Calculations on an Au substitutional on Al (AuAl) in wurtzite AlN with r2SCAN with HSE06 band edges yield a max. stable charge state q of 2 e and a lowest value of q among the stable charge states of -2 e. With r2SCAN with HSE06 band edges, we obtain for a Re substitutional on Si (ReSi) in zinc-blende Ge0.5Si0.5 a max. stable charge state q of 1 e and a lowest value of q among the stable charge states of -1 e. Calculations on Al_Se point defect in suspended monolayer 2H-WSe2 with HSE (remark: a charge is only barely stable) yield an upper limit of the stable charge-state range of 1 e and a smallest stable q (signed) of -1 e. Calculations on an interstitial H atom (H_{i}) in C-type Sc2O3 with HSE (remark: a lower state may be missing) yield a max. stable charge state q of 1 e and a lowest value of q among the stable charge states of -1 e. With r2SCAN with HSE06 band edges, we obtain for a La substitutional on Si (LaSi) in 4H-SiC (lattice site of multiplicity 2 and Wyckoff letter a, bonded to 4 C, bond lengths averaging 1.88 Å) (remark: a further charge may be stable; this method missed its lab check) a max. stable charge state q of 2 e and a lowest value of q among the stable charge states of -1 e. With HSE, we obtain for a Pt substitutional on Si (PtSi) in ordered Ge0.25Si0.75 (#115) (ordered alloy, 1c site with 4 Si nearest neighbors at an average distance of 2.36 Å) (remark: this method missed its lab check) a max. stable charge state q of 1 e and a lowest value of q among the stable charge states of -1 e. Calculations on an interstitial Fe atom (Fe_{i}) in FeSi-type RuSi (#198) with DD-RSH-CAM (remark: a lower state may be missing; this method missed its lab check) yield a max. stable charge state q of 1 e and a lowest value of q among the stable charge states of -1 e. With DD-RSH-CAM, we obtain for a Ru substitutional on In (RuIn) in zinc-blende InAs (#216) (remark: a lower state may be missing; this method missed its lab check) a max. stable charge state q of 1 e and a lowest value of q among the stable charge states of 0.00 e. Calculations on As on Al's site in GaAl7N8 (Cm) (an ordered alloy, on the 2a site with 4 N neighbours at a mean 1.90 Å) with r2SCAN with HSE06 band edges yield a max. stable charge state q of 2 e and a lowest value of q among the stable charge states of -2 e. With HSE, we obtain for a S substitutional on O (SO) in alpha-quartz SiO2 a max. stable charge state q of 1 e. With HSE, we obtain for an interstitial Mg atom (Mg_{i}) in wurtzite GaN (remark: a further charge may be stable; a lower state may be missing; this method missed its lab check) a max. stable charge state q of 2 e and a lowest value of q among the stable charge states of 0.00 e. With HSE, we obtain for an O substitutional on N (ON) in B1 N1 (#216) (remark: a lower state may be missing; a further charge may be stable; this method missed its lab check) a max. stable charge state q of 1 e and a lowest value of q among the stable charge states of -1 e.